r2SCAN+rVV10 gives C2/m Ni3Sn4(100) on P63mc GaN(10-10) (remark: this method failed a lab check: work of separation) an ideal work of separation (W_sep) of 1.82 J/m². r2SCAN+rVV10 predicts that cubic BeS(110)/SiO₂(110) (I4̄2d) has an ideal work of separation (W_sep) of 0.62 J/m² and a potential step due to the interface dipole of -0.02 eV. r2SCAN+rVV10 gives Pc Ag2ZnSiS4(010) on P6322 SrTa4O11(10-12) an ideal work of separation (W_sep) of 0.91 J/m² and a potential step due to the interface dipole of 1.09 eV. r2SCAN+rVV10 predicts that cubic PbS(100)/rhombohedral Ba₂BiSbO₆(011̄2) has an ideal work of separation (W_sep) of 1.03 J/m² and a potential step due to the interface dipole of 0.25 eV. r2SCAN+rVV10 gives Pt(001) on NaTaO3(010) (orthorhombic perovskite structure) (remark: this method failed a lab check: a work of adhesion's change between two substrates) a separation work of 0.84 J/m², a work of adhesion W_ad (at most 2γ_metal) of 0.84 J/m² and an equilibrium wetting angle θ_eq of 130 deg. r2SCAN+rVV10 predicts that Mo(110)/AlPO₄(101̄2) (remark: this method failed a lab check: a work of adhesion's change between two substrates) has a separation work of 1.26 J/m², a work of adhesion W_ad (at most 2γ_metal) of 1.26 J/m² and an equilibrium wetting angle θ_eq of 129 deg. r2SCAN+rVV10 gives skutterudite IrSb₃(110)/trigonal CaZn₂P₂(101̄1) an ideal work of separation (W_sep) of 1.20 J/m² and a potential step due to the interface dipole of 0.39 eV. r2SCAN+rVV10 predicts that perovskite LaLuO₃(100)/tetragonal Pb₂ZrTiO₆(100) [perovskite (110)] has an ideal work of separation (W_sep) of 2.55 J/m² and a potential step due to the interface dipole of 0.43 eV. r2SCAN+rVV10 predicts that hexagonal CuS(0001)/orthorhombic AlInN₂(010) [wurtzite (10-10)] (remark: this method failed a lab check: work of separation) has an ideal work of separation (W_sep) of 1.46 J/m². r2SCAN+rVV10 gives trigonal SiO₂(011̄1)/chalcopyrite CuAlTe₂(110) an ideal work of separation (W_sep) of 0.44 J/m². r2SCAN+rVV10 gives cubic Cu₃VS₄(100)/rhombohedral KPrO₂(101̄4) an ideal work of separation (W_sep) of 0.89 J/m² and a potential step due to the interface dipole of 2.16 eV. r2SCAN+rVV10 gives cubic InAs(100)/cubic InP(100), lattice match 2 an ideal work of adhesion of 1.94 J/m² and an interface dipole barrier of -0.14 eV.